DFT results

With r2SCAN+rVV10, we obtain for orthorhombic Ta₃WS₈ in Ama2 a calculated VBM–CBM gap of 0.00 eV. Calculations on tetragonal Ga₁₆CON₁₄ in P4̄m2 with r2SCANh yield a calculated VBM–CBM gap of 2.22 eV. Calculations on BaCa3(O2)4 in P2/c with hybrid DFT (HSE06) yield a calculated VBM–CBM gap of 4.19 eV. Calculations on cubic PtCuZnGa in F4̄3m with r2SCAN+rVV10 yield a calculated VBM–CBM gap of 0.00 eV. With hybrid DFT (HSE06), we obtain for monoclinic Al₃RhO₆ in Pc a calculated VBM–CBM gap of 3.94 eV. Calculations on monoclinic Te₂O₅ in P2₁ with r2SCANh yield a calculated VBM–CBM gap of 3.22 eV. With hybrid DFT (HSE06), we obtain for ThNbN3 in Pnma a calculated VBM–CBM gap of 1.17 eV. With DFT (r2SCAN), we obtain for tetragonal HfNb₂O₆ in P4₂/mnm a calculated VBM–CBM gap of 0.34 eV. Calculations on MnPd8Cu2 in C2/m with DFT (r2SCAN) yield a calculated VBM–CBM gap of 0.00 eV. With rev-vdW-DF2, we obtain for Tl2CaO2 in R-3m a calculated VBM–CBM gap of 1.75 eV. Calculations on trigonal ZnHfN₂ in P3m1 with r2SCAN+rVV10 yield a calculated VBM–CBM gap of 2.63 eV. Calculations on orthorhombic La₈YRu₂₇Si₁₇C in Amm2 (spin-restricted) with DFT (r2SCAN) yield a calculated VBM–CBM gap of 0.00 eV. With r2SCANh, we obtain for Mg5Zn21Ga2Se28 in Cm a calculated VBM–CBM gap of 1.10 eV. With hybrid DFT (HSE06), we obtain for CdBe31Te32 in P-43m a calculated VBM–CBM gap of 2.66 eV. With r2SCAN+rVV10, we obtain for Be3(SH)2Se2 in Fdd2 a calculated VBM–CBM gap of 3.68 eV. Calculations on cubic ordered Mg₀.₇₅Zn₀.₂₅Se in P4̄3m with HSEsol yield a calculated VBM–CBM gap of 3.14 eV. Calculations on monoclinic In₃P₃Se₄S₈ in C2 with HSE06+D3 yield a calculated VBM–CBM gap of 2.92 eV. Calculations on tetragonal Zn₂TiO₄ in I4̄2d with hybrid DFT (HSE06) yield a calculated VBM–CBM gap of 4.97 eV. Experimentally, Zn2TiO4 (cubic inverse spinel, Fd-3m) has an optical gap of 3.56 eV (direct Tauc plot, phase assigned within multiphase powder, diffuse reflectance Tauc plot). Calculations on triclinic Ag₇CmTiV₇O₈F₃₂ in P1 with hybrid DFT (HSE06) yield a calculated VBM–CBM gap of 1.96 eV. Calculations on RbSbS3 in Pca21 with hybrid DFT (HSE06) yield a calculated VBM–CBM gap of 2.66 eV. Calculations on Mg27Te23S4 in F-43m with hybrid DFT (HSE06) yield a calculated VBM–CBM gap of 2.89 eV. With hybrid DFT (HSE06), we obtain for orthorhombic La₃AlO₆ in Cmc2₁ a calculated VBM–CBM gap of 5.80 eV. With hybrid DFT (HSE06), we obtain for triclinic Lu₇SnW₁₁SbO₄₈ in P1 a calculated VBM–CBM gap of 5.36 eV. With hybrid DFT (HSE06), we obtain for orthorhombic ordered Ga₀.₂Al₀.₈N in Cmc2₁ a calculated VBM–CBM gap of 5.07 eV. With DD-r2SCANH with spin-orbit coupling, we obtain for monoclinic MgSnI₄ in P2₁/m a calculated VBM–CBM gap of 3.43 eV. Calculations on tetragonal NaBa₄Lu₃H₆O₆ in I4/mmm with DFT (r2SCAN) yield a calculated VBM–CBM gap of 2.74 eV. With DFT (r2SCAN), we obtain for cubic Hf₃Re₂N in P4₁32 a calculated VBM–CBM gap of 0.00 eV. Calculations on Mo2Te3Se in R3m with hybrid DFT (HSE06) yield a calculated VBM–CBM gap of 0.58 eV. Calculations on Mg8Cd7Zn16PoTe32 in Cm (no spin) with HSEsol yield a calculated VBM–CBM gap of 1.65 eV. Calculations on orthorhombic MgNiAs in Pnma with hybrid DFT (HSE06) yield a calculated VBM–CBM gap of 0.00 eV. Calculations on monoclinic PbCl₄ in C2/c with G0W0 with spin-orbit coupling yield a calculated VBM–CBM gap of 4.01 eV. Calculations on CdZnF4 in I41/a with hybrid DFT (HSE06) yield a calculated VBM–CBM gap of 5.89 eV.